Calculated properties

Within PET-OMat-S (machine-learned potential), Mn2Ni4InGa in #166 (uniaxial strain ∥ [1-100]: -2.4%) is found to have an energy relative to the unstrained cell of 1.021 meV/atom and a uniaxial stress, positive in tension of -1.607 GPa.

Within SevenNet-l3i5 (machine-learned potential), Ni2GaBi in #31 (+1.5% [001] uniaxial strain, lateral dimensions fixed) is found to have an energy relative to the unstrained cell of 1.581 meV/atom and a uniaxial stress, positive in tension of 2.032 GPa.

Within GGA-PBEsol, ordered Si0.5Ge0.5 in #160 (under biaxial strain of -1% in the (11-20) plane) is found to have an energy relative to the unstrained cell of 2.577 meV/atom and a mean in-plane stress, positive in tension of -1.881 GPa.

A 2D sheet of GeBi2Te4 (uniaxial Δa/a_0 = -1%, with a the shortest lattice vector) was studied in GGA-PBEsol, where its energy relative to the unstrained cell equals 0.682 meV/atom and its uniaxial stress, positive in tension equals -0.839 N/m.

ordered Mg0.5Zn0.5Se in #166 (uniaxial strain ∥ [0001]: +2%) was studied in PET-OMat-S (machine-learned potential), where its energy relative to the unstrained cell equals 2.203 meV/atom and its uniaxial stress, positive in tension equals 1.806 GPa.

Within GGA-PBEsol, FeB-type titanium monosilicide in #62 ((010) biaxial strain, ε_∥ = +3%, ε_⊥ = 0) (remark: doubtful) is found to have an energy relative to the unstrained cell of 26.57 meV/atom.

Within PBE+D3(BJ), cubic zinc selenide (under biaxial strain of +2% in the (111) plane) is found to have an energy relative to the unstrained cell of 6.466 meV/atom and a mean in-plane stress, positive in tension of 2.436 GPa.

Within PET-OMat-S (machine-learned potential), KBiHf2O6 in #38 (under biaxial strain of +1.5% in the (100) plane) is found to have an energy relative to the unstrained cell of 4.890 meV/atom and a mean in-plane stress, positive in tension of 3.446 GPa.

Within PET-OMat-S (machine-learned potential), ordered Sn0.5Ge0.25Si0.25 in #8 (uniaxial strain ∥ [100]: -0.8%) is found to have an energy relative to the unstrained cell of 0.478 meV/atom and a uniaxial stress, positive in tension of -0.663 GPa.

Within MACE-MPA-0 (machine-learned potential), ordered Hf0.5Ti0.5Ge in #51 (under biaxial strain of +3.6% in the (001) plane) (remark: doubtful) is found to have an energy relative to the unstrained cell of 30.49 meV/atom and a mean in-plane stress, positive in tension of 6.602 GPa.

2H-tungsten diselenide (under biaxial strain of -2% in the (0001) plane) was studied in PET-OMAD-S+D3(BJ) (machine-learned potential), where its energy relative to the unstrained cell equals 12.58 meV/atom and its mean in-plane stress, positive in tension equals -5.454 GPa.

Fe5Co3Ni2 in #65 ((001) biaxial strain, ε_∥ = +2%, ε_⊥ = 0) was studied in EAM (force field), where its energy relative to the unstrained cell equals 7.853 meV/atom and its mean in-plane stress, positive in tension equals 5.322 GPa.

Sn4S2SeTe in #12 ((100) biaxial strain, ε_∥ = +1%, ε_⊥ = 0) was studied in optB88-vdW, where its energy relative to the unstrained cell equals 1.834 meV/atom and its mean in-plane stress, positive in tension equals 1.085 GPa.

Within PET-MAD-S 1.6 (machine-learned potential), Cd3ZnS3Se in #6 (uniaxial strain ∥ [010]: +0.75%) is found to have an energy relative to the unstrained cell of 0.232 meV/atom and a uniaxial stress, positive in tension of 0.402 GPa.

Within PET-MAD-S 1.6 (machine-learned potential), Ga5AlN4P2 in #156 (under biaxial strain of -3% in the (0001) plane) is found to have an energy relative to the unstrained cell of 20.67 meV/atom and a mean in-plane stress, positive in tension of -8.329 GPa.

Within PET-OMat-S (machine-learned potential), Cd3ZnS2Se2 in R3m (+3% biaxial strain in the (11-20) plane, other dimensions held) is found to have an energy relative to the unstrained cell of 16.12 meV/atom and a mean in-plane stress, positive in tension of 3.038 GPa.

Bi6TeSe5 in #156 (under biaxial strain of -1.5% in the (0001) plane) was studied in PBE+D3(BJ), where its energy relative to the unstrained cell equals 3.277 meV/atom and its mean in-plane stress, positive in tension equals -1.166 GPa.

Within GGA-PBE, NaMgSb in #129 ((001) biaxial strain, ε_∥ = -3.6%, ε_⊥ = 0) is found to have an energy relative to the unstrained cell of 17.97 meV/atom and a mean in-plane stress, positive in tension of -2.970 GPa.

CoPdSi4 in #166 (uniaxial strain ∥ [0001]: -3%) was studied in r²SCAN, where its energy relative to the unstrained cell equals 4.995 meV/atom and its uniaxial stress, positive in tension equals -3.608 GPa.

Within MACE-MPA-0 (machine-learned potential), Ti6CN5 in #10 (uniaxial strain ∥ [010]: +1.5%) is found to have an energy relative to the unstrained cell of 2.853 meV/atom and a uniaxial stress, positive in tension of 6.305 GPa.

Within PET-MAD-S 1.6 (machine-learned potential), Ca4PBiO in #107 ((100) biaxial strain, ε_∥ = +1%, ε_⊥ = 0) is found to have an energy relative to the unstrained cell of 1.773 meV/atom and a mean in-plane stress, positive in tension of 1.136 GPa.

Sr2CuO4 in #139 (uniaxial strain ∥ [001]: -3%) was studied in DFT-LDA, where its energy relative to the unstrained cell equals 9.149 meV/atom and its uniaxial stress, positive in tension equals -7.886 GPa.

TiSi3O8 in #166 (under biaxial strain of -0.75% in the (11-20) plane) was studied in rigid-ion Morse (force field), where its energy relative to the unstrained cell equals -4.907 meV/atom and its mean in-plane stress, positive in tension equals 1.445 GPa.

β-silicon nitride (under biaxial strain of +2.4% in the (0001) plane) was studied in MACE-MPA-0 (machine-learned potential), where its energy relative to the unstrained cell equals 19.49 meV/atom and its mean in-plane stress, positive in tension equals 11.89 GPa.